ordered CaHg0.5Zn0.5Se2 (R3m), lattice parameters set to Ca2HgZnS4 values by GGA-PBEsol -> calculated band gap 0.85 eV
D019 Fe3Sn, sheared by +5.4% between the [11-20] and [0001] axes by r²SCAN (remark: without LO-TO splitting) -> highest zone-center phonon 272 cm⁻¹
Al2BP3 (P3m1), under uniaxial strain of +1% in the [0001] direction by rSCAN -> volume 17.7 Å³ per atom
KO4Rb2V (I-42m), at 2.5 gigapascals by r²SCAN -> lowest optical phonon at the zone centre (negative if imaginary) 23.70 cm⁻¹, mean electronic relative permittivity 2.718, long-wavelength refractive index (mean over directions) 1.649, birefringence (extraordinary less ordinary index) -0.015
LiLa2CuO2S2 (P-4m2), +0.8% biaxial strain in the (100) plane by r²SCAN -> lowest optical phonon at the zone centre (negative if imaginary) 65.15 cm⁻¹, mean electronic relative permittivity 5.745, long-wavelength refractive index (mean over directions) 2.397
ordered Cs0.5Rb0.5Te (Pmc2_1), +1% biaxial strain parallel to (001) by PET-OMat-S+D3(BJ) (machine-learned potential) -> lowest optical phonon at the zone centre (negative if imaginary) 25.39 cm⁻¹
Co2NbRu (P4/mmm) by HSE -> lowest optical phonon at the zone centre (negative if imaginary) 179.0 cm⁻¹
ordered Rb0.5K0.5TlBr2 (P2/m) by HSE -> formation energy -1.45 eV per atom